First-principles data

| Crystal | Symmetry | System | Method | Remark | Result |
|---|---|---|---|---|---|
| MgSc2Hf | R-3m | - | DFT (LDA) | - | density of states within about 0.2 eV of the Fermi level 1.389 states/eV per atom; mean Fermi velocity 1.812 10⁵ m/s |
| NiAgIn2 | Imm2 | (010) surface, 10.8 Å film | DFT (r2SCAN) | doubtful: the cell's symmetry or starting geometry may have kept it from a lower structure | density of states within about 0.2 eV of the Fermi level 0.434 states/eV per atom |
| HfNbSn | I4/mmm | (100) surface, 6.0 Å thick | hybrid DFT (HSE06) | - | density of states within about 0.2 eV of the Fermi level 0.978 states/eV per atom |
| MoPd7 | I4/mmm | (100) surface, 5.8 Å film | DFT (PBEsol) | - | density of states within about 0.2 eV of the Fermi level 1.238 states/eV per atom |
| ZrTa5Nb4 | P4/mmm | - | r2SCAN+SOC | - | density of states within about 0.2 eV of the Fermi level 1.350 states/eV per atom |
| MgRh$_3$In$_2$ | P$\bar{3}$m1 | (10$\bar{1}$0) surface, 15.5 Å thick | hybrid DFT (HSE06) | - | density of states within about 0.2 eV of the Fermi level 0.285 states/eV per atom |
| Nb$_2$CSe$_2$ | R$\bar{3}$m | nanosheet, 2 ML | MGGAC | - | density of states within about 0.2 eV of the Fermi level 0.235 states/eV per atom |
| Sc$_4$CP$_2$ | Pbam | (010) surface, 10.3 Å thick | r2SCAN+D3(BJ) | - | density of states within about 0.2 eV of the Fermi level 0.834 states/eV per atom |
| NbNi8 | I4/mmm | - | DFT (r2SCAN) | - | density of states within about 0.2 eV of the Fermi level 0.979 states/eV per atom; spin polarisation near the Fermi level -61.37 %; largest spin moment on one atom 0.431 μB |
| NiSe | R$\bar{3}$m | - | optB86b-vdW | - | density of states within about 0.2 eV of the Fermi level 0.744 states/eV per atom; mean Fermi velocity 4.158 10⁵ m/s |
| Mg5Pt3 | I4/mcm | (101) surface, 7.0 Å film | DFT (r2SCAN) | doubtful | density of states within about 0.2 eV of the Fermi level 0.353 states/eV per atom |
| PtCu$_3$ | I4/mmm | (100) surface, 7.4 Å thick | hybrid DFT (HSE06) | - | density of states within about 0.2 eV of the Fermi level 0.234 states/eV per atom |
| Bi | P63/mmc | (10-10) surface, 9.3 Å film | GAM | doubtful | density of states within about 0.2 eV of the Fermi level 0.301 states/eV per atom |
| Nb$_5$Pd$_4$Au | P4/mmm | (101) surface, 11.1 Å thick | hybrid DFT (HSE06) | - | density of states within about 0.2 eV of the Fermi level 0.652 states/eV per atom |
| BaGa3Al | I4mm | - | hybrid DFT (HSE06) | - | density of states within about 0.2 eV of the Fermi level 0.235 states/eV per atom |
| YbPb$_3$ | Pm$\bar{3}$m | (111) surface, 11.1 Å thick | r2SCAN+SOC | doubtful | density of states within about 0.2 eV of the Fermi level 2.381 states/eV per atom |
| InSnBi | P3m1 | (11$\bar{2}$0) surface, 6.8 Å thick | TM | doubtful | density of states within about 0.2 eV of the Fermi level 0.336 states/eV per atom |
| Ag$_4$Cu$_5$ | P$\bar{1}$ | (001) surface, 17.5 Å thick | DFT (PBEsol) | - | density of states within about 0.2 eV of the Fermi level 0.300 states/eV per atom |
| IrIn$_2$ | I4/mcm | (101) surface, 8.5 Å thick | hybrid DFT (HSE06) | - | density of states within about 0.2 eV of the Fermi level 0.494 states/eV per atom |
| Sr$_2$IrZn | R3m | (11$\bar{2}$0) surface, 10.8 Å thick | DFT (r2SCAN) | - | density of states within about 0.2 eV of the Fermi level 0.621 states/eV per atom |
| Co2CuAl2 | I4/mmm | (110) surface, 4.0 Å film | vdW-DF2 | - | density of states within about 0.2 eV of the Fermi level 0.711 states/eV per atom; spin polarisation near the Fermi level -41.74 %; largest spin moment on one atom 1.181 μB |
| Au$_2$Cu$_8$Ge | C2/m | (110) surface, 9.6 Å thick | DFT (PBEsol) | - | density of states within about 0.2 eV of the Fermi level 0.389 states/eV per atom |
| Hf$_5$N$_4$ | I4/m | (100) surface, 10.6 Å thick | BLYP | - | density of states within about 0.2 eV of the Fermi level 0.480 states/eV per atom |
| In$_2$AlF$_6$ | C2/m | (010) surface, 10.8 Å thick | DFT (r2SCAN) | - | density of states within about 0.2 eV of the Fermi level 0.053 states/eV per atom |